Calculated properties

At the r2SCAN+U level, CoZn₄O₅ (No. 156) shows a net moment of 0.00 μB/atom.
According to DFT (r2SCAN), NiMgSc₄ (No. 216) (remark: the magnetic order is undecided) has a net moment of 0.24 μB/atom.
At the DFT (r2SCAN) level, Ir₃Li (No. 194) (remark: the magnetic order is undecided) shows a net moment of 0.30 μB/atom.
According to r2SCAN+rVV10, K₃As (No. 194) has a net moment of 0.00 μB/atom.
At the DFT (r2SCAN) level, GaZn₃ (No. 221) shows a net moment of 0.00 μB/atom.
According to DFT (r2SCAN), Rh₅Sr₂B₄ (No. 69) has a net moment of 0.00 μB/atom.
According to DFT (r2SCAN), KC₃O₅N₄H (No. 2) has a net moment of 0.00 μB/atom.
According to DFT (r2SCAN), Ge2TeSe (R-3m) has a net moment of 0.00 μB/atom.
At the DFT (r2SCAN) level, W₇Ti (No. 229) shows a net moment of 0.00 μB/atom.
According to DFT (r2SCAN), ordered ZnSe₀.₂S₀.₈ (No. 156) has a net moment of 0.00 μB/atom.
At the r2SCAN+rVV10 level, SnInAs (No. 44) shows a net moment of 0.00 μB/atom.
At the DFT (r2SCAN) level, antifluorite Rb₂O shows a net moment of 0.00 μB/atom.
According to r2SCAN+U+rVV10, Magnéli phase V₅O₉ (No. 2) has a net moment of 0.50 μB/atom.
At the DFT (r2SCAN) level, Fe₁₇Mn₁₂ (No. 42) shows a net moment of 0.00 μB/atom.
According to DFT (PBEsol), Co₂ZnO₅ (No. 12) has a net moment of 0.00 μB/atom.
According to r2SCAN+rVV10, GaCa₃As₃ (No. 62) has a net moment of 0.00 μB/atom.
According to DFT (r2SCAN), Cr₄AlCuS₈ (No. 216) has a net moment of 0.00 μB/atom.
At the r2SCAN+rVV10 level, Mg₂BaN₂ (No. 164) shows a net moment of 0.00 μB/atom.
According to r2SCAN+rVV10, zinc-blende BiGa has a net moment of 0.00 μB/atom.
According to r2SCAN+rVV10, Ge₂Te₃ (No. 12) has a net moment of 0.00 μB/atom.
According to hybrid DFT (HSE06), GaInSeS (No. 164) has a net moment of 0.00 μB/atom.
According to DFT (r2SCAN), Al₄Mn₃Si₂ (No. 5) has a net moment of 0.08 μB/atom.
At the DFT (r2SCAN) level, ZrIr (Cmcm) shows a net moment of 0.00 μB/atom.
At the r2SCAN+rVV10 level, Rb2SiCl6 (Fm-3m) shows a net moment of 0.00 μB/atom.
At the DFT (r2SCAN) level, HgAs2 (I4122) shows a net moment of 0.00 μB/atom.
At the DFT (r2SCAN) level, BiTh2N2 (I4/mmm) shows a net moment of 0.00 μB/atom.
At the DFT (r2SCAN) level, Ga₃SiCN₃ (No. 156) shows a net moment of 0.00 μB/atom.
According to r2SCAN+rVV10, ordered Cd₀.₈₇₅Zn₀.₁₂₅Te (No. 216) has a net moment of 0.00 μB/atom.
According to DFT (r2SCAN), Cr3S4-type Ti₂FeS₄ has a net moment of 0.31 μB/atom.
At the DFT (r2SCAN) level, AlNiDy₄ (No. 216) (remark: 4f moments left out) shows a net moment of 0.00 μB/atom.
At the DFT (r2SCAN) level, RhCeGe (No. 62) shows a net moment of 0.00 μB/atom.
At the DFT (r2SCAN) level, Ba4Ir2O9 (P321) (remark: the magnetic order is undecided) shows a net moment of 0.00 μB/atom.